When LuNiAl2 [Cmcm] is calculated with r2SCAN, the real part of the relative permittivity at 633 nm is -2.4 and the ε_2 at 633 nm is 21.